First-principles data

Within r²SCAN+rVV10, SiH2Cl2 adsorbed on fluorinated α-Al2O3(0001), with 15.3 bridging F per nm² (coverage 0.73 per nm², intact) is found to have a surface deformation energy of 0.00 eV, an adsorbate preparation energy of 0.00 eV, an adsorbate-surface interaction energy relative to the deformed fragments of -0.27 eV, a nonlocal correlation contribution to the adsorption energy (dispersion) of -0.21 eV, a ΔZPVE upon adsorption of 0.01 eV and a harmonic wavenumber of the highest-frequency adsorbate mode of 2283 cm⁻¹.

Within r²SCAN+rVV10, AlEt3 adsorbed on bare Cu2O(111) (coverage 0.81 per nm², intact) (remark: distant slab atoms move, so it may depend on the cell's size; the surface is metastable, as it has a lower form; at best metastable, as a reacted form is lower in r2SCAN+rVV10) is found to have a surface deformation energy of 1.03 eV, an adsorbate preparation energy of 1.77 eV, an adsorbate-surface interaction energy relative to the deformed fragments of -5.76 eV and a nonlocal correlation contribution to the adsorption energy (dispersion) of -0.66 eV.

Within r²SCAN+rVV10, HCl adsorbed on bare amorphous InGaZnO4 (coverage 0.86 per nm², intact) (remark: one small patch, and a learned potential made the glass; at best metastable, as a reacted form is lower in r2SCAN+rVV10) is found to have a surface deformation energy of 0.10 eV, an adsorbate preparation energy of 0.16 eV, an adsorbate-surface interaction energy relative to the deformed fragments of -0.79 eV, a nonlocal correlation contribution to the adsorption energy (dispersion) of -0.11 eV, a ΔZPVE upon adsorption of 0.03 eV and a harmonic wavenumber of the highest-frequency adsorbate mode of 1584 cm⁻¹.

Within r²SCAN+rVV10, SiMe3(NMe2) adsorbed on hydroxylated hexagonal La2O3(0001), with 10.0 OH per nm² (molecular adsorption, coverage 0.83 nm⁻²) (remark: one of several forms of this termination; the surface is metastable, as it has a lower form) is found to have a surface deformation energy of 0.03 eV, an adsorbate preparation energy of 0.01 eV, an adsorbate-surface interaction energy relative to the deformed fragments of -0.83 eV and a nonlocal correlation contribution to the adsorption energy (dispersion) of -0.43 eV.

SnF4 adsorbed on the bare (111) facet of Cu (molecular adsorption, coverage 1.14 nm⁻²) was studied in r²SCAN+rVV10 (remark: partly dissociated, with a bond stretched by over 18%), where its surface deformation energy equals 0.11 eV, its adsorbate preparation energy equals 5.87 eV, its adsorbate-surface interaction energy relative to the deformed fragments equals -8.64 eV, its nonlocal correlation contribution to the adsorption energy (dispersion) equals -0.44 eV, its ΔZPVE upon adsorption equals -0.03 eV and its harmonic wavenumber of the highest-frequency adsorbate mode equals 436 cm⁻¹.

Within r²SCAN+rVV10, ZnEt2 adsorbed on Ge(100)-(2×1), with one OH and one H on each dimer, and every OH on the same side of the row (molecular adsorption, coverage 0.78 nm⁻²) (remark: at best metastable, as a reacted form is lower in r2SCAN+rVV10) is found to have a surface deformation energy of 0.19 eV, an adsorbate preparation energy of 0.09 eV, an adsorbate-surface interaction energy relative to the deformed fragments of -1.11 eV and a nonlocal correlation contribution to the adsorption energy (dispersion) of -0.41 eV.

Si2Cl6 on the hydroxylated (-111) facet of monoclinic-phase ZrO2 bearing 4.5 bridging OH nm⁻² (molecular adsorption, coverage 0.75 nm⁻²) was studied in r²SCAN+rVV10 (remark: partly dissociated, with a bond stretched by over 18%; a bond of the surface opens), where its surface deformation energy equals 2.49 eV, its adsorbate preparation energy equals 3.99 eV, its adsorbate-surface interaction energy relative to the deformed fragments equals -9.01 eV and its nonlocal correlation contribution to the adsorption energy (dispersion) equals -0.66 eV.

Within r²SCAN+rVV10, C2H4 on β-Si3N4(0001) with surface coverages of 6.0 OH/nm² and 6.0 NH/nm² (molecular adsorption, coverage 0.67 nm⁻²) (remark: the surface is metastable, as it has a lower form) is found to have a surface deformation energy of 0.03 eV, an adsorbate preparation energy of 0.00 eV, an adsorbate-surface interaction energy relative to the deformed fragments of -0.32 eV, a nonlocal correlation contribution to the adsorption energy (dispersion) of -0.15 eV, a ΔZPVE upon adsorption of 0.04 eV and a harmonic wavenumber of the highest-frequency adsorbate mode of 3223 cm⁻¹.

Within r²SCAN+rVV10, CO2 on Si(111) whose top Si atoms each carry one CH3 (molecular adsorption, coverage 0.87 nm⁻²) (remark: at best metastable, as a reacted form is lower in r2SCAN+rVV10) is found to have a surface deformation energy of 0.00 eV, an adsorbate preparation energy of 0.00 eV, an adsorbate-surface interaction energy relative to the deformed fragments of -0.16 eV, a nonlocal correlation contribution to the adsorption energy (dispersion) of -0.10 eV, a ΔZPVE upon adsorption of 0.01 eV and a harmonic wavenumber of the highest-frequency adsorbate mode of 2406 cm⁻¹.

Si2H6 on O-capped TiN(111), one full O layer on the next layer's N sites (molecular adsorption, coverage 1.08 nm⁻²) was studied in r²SCAN+rVV10 (remark: an idealized termination; at best metastable, as a reacted form is lower in r2SCAN+rVV10), where its surface deformation energy equals 0.00 eV, its adsorbate preparation energy equals 0.05 eV, its adsorbate-surface interaction energy relative to the deformed fragments equals -0.36 eV and its nonlocal correlation contribution to the adsorption energy (dispersion) equals -0.26 eV.

Within r²SCAN+rVV10, WCl5 adsorbed on Ru(0001) precovered with 1 ML H in fcc hollows (molecular adsorption, coverage 0.99 nm⁻²) is found to have a surface deformation energy of 0.01 eV, an adsorbate preparation energy of 0.01 eV, an adsorbate-surface interaction energy relative to the deformed fragments of -0.63 eV, a nonlocal correlation contribution to the adsorption energy (dispersion) of -0.45 eV, a ΔZPVE upon adsorption of 0.01 eV and a harmonic wavenumber of the highest-frequency adsorbate mode of 418 cm⁻¹.

Within r²SCAN+rVV10, benzotriazole adsorbed on bare Rh(111) (molecular adsorption, coverage 1.01 nm⁻²) is found to have a surface deformation energy of 0.47 eV, an adsorbate preparation energy of 2.16 eV, an adsorbate-surface interaction energy relative to the deformed fragments of -5.69 eV and a nonlocal correlation contribution to the adsorption energy (dispersion) of -0.97 eV.